Computed values

When the etch step (*O)3Si(OH) + H2O(g) + H2O(g) → (*O)2Si(OH)2 + *OH + H2O(g) (H2O breaking the Si-O back bond, with a second H2O as the proton's relay) on α-cristobalite SiO2(101) with 4.9 single Si-OH groups per nm² (1.63 nm² slab cell) is calculated with ωB97M-V//r2SCAN+rVV10 with a CCSD(T) cluster correction (remark: not checked against measurements; a better way to the gas may need less), the energy to desorb the gaseous product is 0.34 eV.